Simulation summary

Calculations on the (001) surface plane of MoRu6Al5 (Immm, no. 71) (12.7 Å thick film) with r2SCAN yield a work function of 4.7 eV.
With r2SCAN, we obtain for the (101) surface plane of Hf3Mn2Fe (P4/mmm, no. 123) (11.8 Å thick film) a work function of 3.3 eV.
Calculations on the (110) surface of CrRh (P4/mmm) (11.1 Å film) with r2SCAN+SOC yield a work function of 4.5 eV.
With r2SCAN, we obtain for an isolated sheet of TaPtS2Se2 (Cm, no. 8) (3L) (remark: doubtful) a work function of 4.8 eV.
With r2SCAN, we obtain for a thin film exposing the (110) face of MgLaNiAl (film thickness ~8 Å, plane indexed on the ordered lattice) a work function of 4.1 eV.
Calculations on the (100) surface of LaCu2GaGe (P4/nmm) (4.2 Å film) with HSE06 yield a work function of 3.9 eV.
With r2SCAN, we obtain for the (11-20) surface of BaNiGe2 (R-3m) (6.1 Å film) a work function of 3.0 eV.
Calculations on the (010) surface plane of PtNiCu3 (Imm2, no. 44) (5.3 Å thick film) with r2SCAN+rVV10 yield a work function of 5.0 eV.
Calculations on the (0001) surface plane of Y2Pt6Si (R-3m, no. 166) (11.5 Å thick film) with PBEsol (remark: doubtful) yield a work function of 5.0 eV.
With optB88-vdW, we obtain for an isolated sheet of TaSn3SSe7 (Pm, no. 6) (number of layers: 1) a work function of 5.5 eV.
With PBEsol, we obtain for the (101) surface of CaTaGe (P4/nmm) (14.3 Å film) a work function of 2.6 eV.
With HISS, we obtain for the (10-10) surface plane of MgCu3Ga2 (P6_3/mmc, no. 194) (7.2 Å thick film) a work function of 4.3 eV.
Calculations on the (10-10) surface plane of TiNbFe4 (P-3m1, no. 164) (4.0 Å thick film) with PBEsol+SOC (remark: doubtful) yield a work function of 4.2 eV.
With r2SCAN+SOC, we obtain for the (100) surface plane of Mo2Sb3 (C2/m, no. 12) (11.8 Å thick film) a work function of 4.9 eV.
With v2-sregTM, we obtain for a thin film exposing the (10-10) face of Sr5Mg (film thickness ca. 12 Å, Miller–Bravais indices {11-20} in the underlying hexagonal lattice) a work function of 2.6 eV.
Calculations on a substitutional Bi impurity at the Se site (next to 3 Ga) in a sheet of ordered Ga0.5Al0.5Se (dopant: Bi, 25%) with vdW-DF2 (remark: doubtful) yield a work function of 4.9 eV.
With r2SCAN, we obtain for the (110) surface plane of TiAuAl (I4mm, no. 107) (8.3 Å thick film) a work function of 4.4 eV.
Calculations on the (010) surface plane of NaO3 (Imm2, no. 44) (10.8 Å thick film) with HSE06 yield a work function of 5.8 eV.
Calculations on the (100) surface plane of Nb8Ge (Fmmm, no. 69) (9.2 Å thick film) with HSE06 yield a work function of 4.4 eV.
With HSE06, we obtain for the (100) surface of HfMn4As2 (P42/mnm) (3.5 Å film) (remark: doubtful) a work function of 4.3 eV.
With HSE12s, we obtain for a thin film exposing the (001) face of ScZrBi (film thickness ~8 Å, plane indexed on the ordered lattice) a work function of 2.7 eV.
Calculations on the (0001) surface plane of Pt2Te (P6_3/mmc, no. 194) (8.7 Å thick film) with HISS yield a work function of 5.1 eV.
Calculations on the (100) surface plane of Zr2PtSi2Ge (Pmn2_1, no. 31) (4.0 Å thick film) with HSEsol yield a work function of 4.7 eV.
Calculations on the (100) surface of La2Ni2Ga (P4/mbm) (3.6 Å film) with PBEsol yield a work function of 2.4 eV.